Simulation summary

r²SCAN run on Sr2Ca2Cu3GaO9 in Ima2 finished: V/N = 12.5 Å³/atom
r2SCAN+U run on CaCo₂O₈P₂ in P1̄ finished: V/N = 12.8 Å³/atom
r²SCAN run on WAlGe in F222 finished: V/N = 15.0 Å³/atom
r²SCAN run on NiAu6Zn in P4/mmm finished: V/N = 16.2 Å³/atom